First-principles data

| compound | space group | theory | polycrystalline shear wave velocity [km/s] | elastic Debye temperature θD [K] |
|---|---|---|---|---|
| SrLuAgSe3 | Cmcm | PBEsol | 1.749 | 202.1 |
| GaAl2B2N5 | Imm2 | PBEsol | 6.241 | 1004 |
| Ba5SrB2P2O6 | P-6m2 | MACE-MPA-0 (machine-learned potential) | 2.563 | 303.3 |
| MgCrCl6 | R-3 | PBEsol | 2.738 | 328.8 |
| RuPt | P4/mmm | PBEsol | 3.147 | 431.5 |
| Li2BaGeSe2S2 | Fmm2 | PBEsol | 2.236 | 259.7 |
| AgHg2InSe3S | Cm | MACE-MPA-0+D3(BJ) (machine-learned potential) | 1.202 | 133.4 |
| Co2FeAl | P4/mmm | HSE06 | 4.032 | 582.0 |
| Be2AsP7 | P1 | r²SCAN | 3.876 | 488.5 |
| Cs2SrPb2Se4 | C2/m | PBEsol | 1.297 | 131.3 |
| Li2MgPbSe3S | P1 | PBEsol | 1.647 | 188.1 |
| Ta6SeS | Pm-3 | HSE06 | 2.406 | 313.2 |
| BeCdHgTe3 | Cm | PBEsol | 1.717 | 185.0 |
| Mg2Y2Cu2AsP3 | Cm | PBEsol | 3.250 | 404.6 |
| Mg4Zn2GeO8 | I4/mmm | PBEsol | 4.360 | 668.4 |
| Al6P5As | P-4m2 | PBEsol | 4.147 | 499.4 |
| Cu2Ga2STe3 | C2 | PBEsol | 2.225 | 255.2 |
| VNi2Al2Ga | I4/mmm | PET-OMat-S (machine-learned potential) | 3.231 | 459.9 |
| Mg2RuIn2Ga | C2/m | HSE06 | 2.594 | 319.6 |
| Cs2PdS2 | Immm | PBEsol | 1.709 | 187.6 |
| Al4As3Sb | Pmm2 | PBEsol | 3.058 | 349.4 |
| RbLi2BiBrCl5 | P1 | PBEsol | 1.486 | 159.1 |
| MgHg3Zn2S2Se4 | P1 | PET-OMat-S+D3(BJ) (machine-learned potential) | 1.673 | 191.2 |
| Ag8Te3Se | P1 | PET-OMAD-S+D3(BJ) (machine-learned potential) | 1.065 | 132.2 |
| VWRhAg | Pmmm | HSE12 | 2.898 | 395.8 |
| Ti2CoPtNi2Zn2 | C222 | PET-OMat-S (machine-learned potential) | 2.572 | 364.0 |
| Sr2Se3S3 | P1 | PET-MAD-S 1.6 (machine-learned potential) | 1.672 | 187.0 |
| SiGeSe4O12 | P-1 | PBEsol | 2.675 | 370.1 |
| Li3Lu3Zn2Ag | P-62m | PBEsol | 1.544 | 191.4 |
| Mg2Zn4SSe2Te3 | Pm | PBEsol | 2.068 | 233.4 |
| KInSTe | Cc | PBEsol | 1.368 | 141.8 |
| Ga2SiO5 | Pnnm | PBEsol | 3.907 | 571.4 |